compound & space group & system & functional & result \\
\hline
YBiO$_{2}$Te & I4mm & +0.8% uniaxial strain along [100] & HSE06@PBE & calculated electronic band gap 1.5 eV \\
SnGeBi$_{2}$Te$_{5}$ & R3m & - & AM05 & calculated direct gap E$_{g}$,dir 0.365 eV \\
GeSi$_{5}$ & Pm & +1.2% shear strain between [010] and [001] & PBEsol & reciprocal of the direction-averaged inverse hole effective mass 0.201 m_0; E(ε) − E(0) 0.520 meV atom⁻¹; shear stress σ$_{s}$ 0.652 GPa \\
ordered Sc$_{0.8}$In$_{0.2}$N & Immm & -1.5% biaxial strain in the (001) plane & MACE-MPA-0+D3(BJ) (machine-learned potential) & E(ε) − E(0) 7.880 meV atom⁻¹; avg. in-plane stress (+ = tension) -7.545 GPa \\